First-principles data

| formula | symmetry | system | experiment | method | remark | result |
|---|---|---|---|---|---|---|
| Cs2AgCuF5 | I4mm | bands: r2scan | - | constrained RPA (on r2SCAN's bands without spin) | - | repulsion U in the frontier d bands by constrained RPA 3.2 eV; ratio U/W of the frontier d bands by constrained RPA 4.69; ratio of the cost of moving an electron between two ions to its orbitals' spread by hopping 4.29 |
| cubic SrTiO3 | Pm-3m | - | band gap 3.3 eV (perovskite) | r2SCANh | - | calculated band gap 3.11 eV |
| La2MnNbO6 | P21/c | - | - | r2SCAN+U | - | density 6.49 g/cm³; energy above competing phases 61 meV/atom |
| CsCu4S3 | P4/mmm | - | - | r2SCAN meta-GGA | - | magnetic moment 0.00 μB per atom |
| Lu6WO12 | R-3 | - | - | r2SCAN meta-GGA | - | magnetic moment 0.00 μB per atom |
| AgZrSe2 | P-3m1 | - | - | r2SCAN+rVV10 | the crystal is unstable | energy to give off solid Se 0.03 eV per atom |
| TiVZnGa | F-43m | - | - | r2SCAN meta-GGA | - | density 6.54 g/cm³; energy above competing phases 144 meV/atom; cohesive energy 3.62 eV/atom; states at Fermi level 0.73 per eV per atom |
| rubidium lead trichloride | Amm2 | - | - | HSE06 hybrid DFT | - | calculated band gap 3.53 eV |